We ran DFT (PBE) on a (110)-cut slab of Mn2PdNi (thickness t ≈ 8 Å (ordered-cell indices), Cr substitution at the outermost Mn sites) and found that its vacuum work function is 4.23 eV. When a (110)-oriented surface of β-CoAl (10.0 Å thick layer) is calculated with DFT (PBEsol), the vacuum work function is 4.96 eV. We ran r2SCAN meta-GGA on a (11-20)-oriented surface of Ti2VCN2 [P3m1, No. 156] (7.4 Å thick layer) and found that its vacuum work function is 3.40 eV. When a (010)-oriented surface of Fe3Pd [Cmmm, No. 65] (8.4 Å thick layer) is calculated with WC, the vacuum work function is 4.55 eV. When a (110)-oriented surface of RuCuAl2 [P4/mmm, No. 123] (8.7 Å thick layer) is calculated with DFT (PBE), the vacuum work function is 4.67 eV. When a (010)-oriented surface of CaSb2 [P2_1/m, No. 11] (4.3 Å thick layer) is calculated with r2SCAN meta-GGA, the vacuum work function is 4.39 eV. When a 2D form of TaWS4 [Pmma, No. 51] (2 ML) is calculated with optB88-vdW, the vacuum work function is 6.09 eV. We ran DFT-LDA on a (100)-oriented surface of Hf2Al3 [Fdd2, No. 43] (4.7 Å thick layer) and found that its vacuum work function is 4.30 eV. We ran RPBE on a (100)-oriented surface of IrPdGe [P4/nmm, No. 129] (5.7 Å thick layer) and found that its vacuum work function is 4.57 eV. We ran DFT (PBE) on the (0001) surface of hcp Ni [P63/mmc] (11.9 Å film) and found that its vacuum work function is 5.15 eV. Experiment gives Ni (Fm-3m) a work function of 5.35 eV. When the (001) surface of Ta2NbSi6 [C222] (19.7 Å film) is calculated with DFT (PBEsol), the vacuum work function is 4.24 eV. We ran DFT-LDA on the (010) surface of TiTaCoAl3 [Amm2] (7.5 Å film) and found that its vacuum work function is 3.87 eV. We ran r2SCAN meta-GGA on a (001)-oriented surface of NiAsSe [P2_13, No. 198] (5.9 Å thick layer) and found that its vacuum work function is 4.96 eV. When a (110)-oriented surface of CuCoAl2 [P4/mmm, No. 123] (4.0 Å thick layer) is calculated with RPBE, the vacuum work function is 4.56 eV. We ran DFT (PBE) on a (001)-oriented surface of W2MoSi6 [C222, No. 21] (13.2 Å thick layer) and found that its vacuum work function is 4.24 eV. We ran MS2 on a sheet of NbSTe [R3m] (2 layers) (remark: doubtful) and found that its vacuum work function is 5.05 eV. We ran DFT (PBEsol) on a (11-20)-oriented surface of Ru2PtNi [P3m1, No. 156] (8.1 Å thick layer) and found that its vacuum work function is 4.84 eV. We ran vdW-DF-cx on the (001) surface of PdNi [Pmmn] (10.8 Å film) and found that its vacuum work function is 4.60 eV. We ran DFT (PBE) on a (100)-oriented surface of marcasite-type RuTe2 [Pnnm, No. 58] (10.7 Å thick layer) and found that its vacuum work function is 4.51 eV. We ran SCAN on a (10-11)-oriented surface of As3P [R-3m, No. 166] (10.8 Å thick layer) and found that its vacuum work function is 4.58 eV. We ran DFT (PBEsol) on a (001)-oriented surface of rocksalt HfN (18.2 Å thick layer) and found that its vacuum work function is 2.38 eV. In experiments on HfN (Fm-3m), the work function is 3.7 eV. When a (110)-oriented surface of rocksalt PbSe [Fm-3m, No. 225] (6.6 Å thick layer) is calculated with DFT (PBE), the vacuum work function is 4.39 eV. We ran DFT (PBEsol) on a (001)-oriented surface of Cu5Zn2 [C2/m, No. 12] (5.8 Å thick layer) and found that its vacuum work function is 4.47 eV. We ran DFT-LDA on the (001) surface of rutile VO2 [P42/mnm] (4.2 Å film) and found that its vacuum work function is 4.67 eV. In the lab, VO2 (P21/c) shows a work function of 4.81 eV.